| Crystal | Case | Theory | Remark | Result |
|---|---|---|---|---|
| α-quartz O2Si | phosphorus atom occupying a silicon lattice site adjacent to a fluorine atom occupying an oxygen lattice site, charge 0, C1 symmetry, local vibrational mode: the highest of 3, mostly of atoms other than the defect's P and F, in a phonon gap | HSE06 at r2SCAN's lattice | its lab check passed, but had no case like this | vibrational frequency in the harmonic approximation 976 1/cm |
| gaseous RuF3(OH) | name: trifluoro(hydroxo)ruthenium | ωB97X-D3(BJ) | a ground state's spin is unsure | maximum Hirshfeld net spin (α − β) at any one fluorine centre 0.23; Hirshfeld fragment spin population ρ_spin of the hydroxo ligand 0.33 |
| β-Si3N4(0001) surface terminated with 6.0 NH2 and 6.0 NH per nm² | band of the Si-N stretch of NH2 bonded to Si (mixed with the motion of the slab's own bonds; 2 modes per cell) at the reacting site before the step N-MoF5* + NH3 → N-MoF4(NH2)* + HF (earlier: MoF6 binds at N-H and loses F as HF; one surface proton had also moved), 1.5 nm² cell | DFT (PBEsol) | such values missed their lab check in r2SCAN+rVV10 | intensity-weighted mean harmonic frequency 852 1/cm |
| clean RuAl(110) surface | surface Ru atom (bonded to H, 6 Al and 4 Ru, and to As of the adsorbate; 0.1 Å above the adsorbate-free surface's top heavy atom; one of 2 alike) beside reacted AsH3 (split into AsH (on Al and Ru) and 2 × H (on Ru)), coverage 1.00 per nm² | r2SCAN+rVV10 | other products may be lower | Ru-H bond distance 1.78 Å; shortest Ru–Al bond 2.57 Å; largest bonded Ru–Al distance 2.67 Å; shortest Ru–Ru bond length 2.97 Å; longest Ru–Ru bond 3.06 Å; d(Ru–As_ads) 2.44 Å |
| an isolated pair of neutral H and Hg atoms | lowest electronic state found, relative to the separate atoms | scalar-relativistic LDA | not checked against measurements | interaction energy at a separation of 0.3 Å 538.3 eV; interaction energy at a separation of 0.35 Å 372.4 eV; interaction energy at a separation of 0.4 Å 264.2 eV; interaction energy at a separation of 0.45 Å 190.8 eV; interaction energy at a separation of 0.5 Å 139.7 eV; interaction energy at a separation of 0.6 Å 77.75 eV |
| α-AlF3(01-12) plus one AlF3 unit | ligand transfer F* + BBr3 → Br* + BFBr2, which hands Br to the added Al atom (originally bonded to 5 F), 1.92 nm² cell | rev-vdW-DF2//r2SCAN+rVV10 | r2SCAN+rVV10 missed its lab check on barriers; the barrier may be largely the molecule's release from another site | Ea from the adsorbed state 0.84 eV; ETS relative to the separated reactants 0.27 eV; Ea,rev (from the adsorbed products) 1.11 eV; effective barrier including desorption, defined as the largest rise from any state to a later state 0.84 eV |
| amorphous WO3 with 4.1 OH per nm² (a model of tungsten's native oxide) | reaction OH* + Hacac → acac* + H2O (Hacac = acetylacetone (enol)), 1.46 nm² cell, gas at 10 Pa | transition-state theory on ωB97M-V//r2SCAN+rVV10 | r2SCAN+rVV10 missed its lab check on sticking probabilities; one patch of a glass that a learned potential made; other bonds change too; with estimated vibrations | log10 of the reverse rate constant in s⁻¹ at 250 °C 9.3 |
| clean TiN(100) surface | reaction MoCl5 → MoCl4* + Cl* at a full inhibitor layer of pyrrole (bound by pyrrole → C4H4N* + ½ H2; 3.9 per nm²), less one molecule per cell,, 1.78 nm² cell, gas at 10 Pa | transition-state theory on rev-vdW-DF2//r2SCAN+rVV10 | not checked against measurements; from a constrained structure, not a true saddle; the inhibitors move aside, over an unknown barrier; with estimated vibrations | log10 of the reverse rate constant in s⁻¹ at 400 °C 9.7; log10(r_fwd / s⁻¹) per site at 400 °C, reverse reaction neglected 4.1 |
| gaseous TaCl | - | PBE0-D3(BJ) | spin-orbit coupling is treated only roughly; a ground state's spin is unsure | molecular dipole moment 2.13 D; HOMO level -5.50 eV; calculated E_LUMO − E_HOMO 2.94 eV; zero-point vibrational energy (ZPVE) 2.4 kJ mol⁻¹; S° at T = 298 K 257 J/(mol K); harmonic vibrational frequency of the most intense IR band 394 1/cm |
| tetragonal (P42/nmc) Hf0.5Zr0.5O2 with Gd on 6.25% of the cation sites, Ge on 3.12% of the cation sites and compensating vacancies on 1.56% of the O sites | stress-free, one quasi-random Zr15Hf14Gd2GeO63 cell | DFT (PBEsol) | the same calculation in r2SCAN+rVV10 missed its lab check | total energy relative to the ferroelectric orthorhombic phase (Pca21) -12.1 meV per formula unit |
| clean Ru(0001) single-crystal surface | ordered monolayer of the amine C6H7N (R-NH2 → RNH2*, R = phenyl), 4.54 molecules per nm², 2 per cell | r2SCAN+rVV10 on rev-vdW-DF2 geometries | not checked against measurements | work function of the surface without the monolayer 5.16 eV |
| P substituted for one Mo atom 4.6 Å beneath the Mo/Si-terminated tetragonal MoSi2(110) surface | P relaxes off the site | RPBE on rescaled rev-vdW-DF2 geometries | the same calculation in rev-vdW-DF2 missed its lab check on pure metals | substitutional impurity formation energy (μ_P set by gaseous PH3 minus 3/2 H2, μ_Mo by bulk solid Mo) 4.72 eV |